Simulation summary

HSE06 (relaxed in HSE06) + transition-state theory with r2SCAN prefactors predicts that an O vacancy in amorphous InGaZnO4 of low density (4.75 g/cm³) (168-atom sample no. 5) (remark: a learned potential made the glass; not checked against measurements; corrected for the glass's own relaxation) has a log10 of the defect diffusion coefficient in cm²/s at 100 °C, with the Fermi level at the CBM and trapping at charge 0 of -27.1, a log10 of the defect diffusion coefficient in cm²/s at 200 °C, with the Fermi level at the CBM and trapping at charge 0 of -21.5, a log10 of the defect diffusion coefficient in cm²/s at 300 °C, with the Fermi level at the CBM and trapping at charge 0 of -17.8 and a log10 of the defect diffusion coefficient in cm²/s at 400 °C, with the Fermi level at the CBM and trapping at charge 0 of -15.2.